| Crystal | System | Method | Remark | IP − IP_bare (each from the bulk valence band edge and averaged over both faces) [eV] |
|---|---|---|---|---|
| a free-standing (011) film of 8 cation layers cut from polar orthorhombic (Pca21) HfO2 | polar axis c, with 1 × (Cl⁻ added on the positive face and H⁺ added on the negative face) per 37 Å² cell | r2SCAN+rVV10 | not checked against measurements; the bare film is only metastable; sensitive to the arrangement of H | 1.19 |